vacancy-ordered double perovskite Cs2SnBr6 by r2SCAN => total (electronic + ionic) dielectric constant 5.9
SrCu2S2 [I4/mmm] by PBEsol (remark: doubtful) => total (electronic + ionic) dielectric constant 24.1